First-principles data

Formula & Symmetry & Method & Density of states within about 0.2 eV of the Fermi level [states/eV per atom] \\
\hline
PbSi4C3Ge2 & Imm2 & LAK & 0.124 \\